Task: estimate the r2SCAN result for La5Si3 on Si(001).
Answer: interfacial energy σ 0.137 J/m2

Q: What does r2SCAN give for TaSi2 on CdS(000-1)?
A: The interfacial energy σ is 1.59 J/m2.

Task: estimate the r2SCAN result for W on top of Ge(111).
Answer: interfacial energy σ 1.73 J/m2

Task: estimate the r2SCAN result for Hf5Si3 on top of SiGe(100).
Answer: interfacial energy σ 0.817 J/m2

Q: What does r2SCAN give for Na on top of InP(110)?
A: The interfacial energy σ is -0.598 J/m2.

Task: estimate the r2SCAN result for GdSi2 on top of Ge(110).
Answer: interfacial energy σ -0.259 J/m2

Task: estimate the r2SCAN result for K on top of Ge(100).
Answer: interfacial energy σ -0.107 J/m2

Q: What does r2SCAN give for Al on top of InP(100)?
A: The interfacial energy σ is 0.538 J/m2.

Task: estimate the r2SCAN result for CoAl on top of AlP(001).
Answer: interfacial energy σ 1.46 J/m2

Task: estimate the r2SCAN result for CoSi on top of Ge(100).
Answer: interfacial energy σ 1.73 J/m2

Q: What does r2SCAN give for Ag on top of GaSb(100)?
A: The interfacial energy σ is 0.653 J/m2.

Task: estimate the r2SCAN result for Be on top of ZnS(110).
Answer: interfacial energy σ 1.43 J/m2

Task: estimate the r2SCAN result for ErSi on top of SiGe(110).
Answer: interfacial energy σ 0.936 J/m2

Task: estimate the r2SCAN result for Ag on top of Si(111).
Answer: interfacial energy σ 0.678 J/m2

Q: What does r2SCAN give for Tl on top of CdTe(001)?
A: The interfacial energy σ is 0.188 J/m2.

Task: estimate the r2SCAN result for Ag/Ni.
Answer: interfacial energy γ 0.828 J/m2 and interfacial work of separation 2.21 J/m2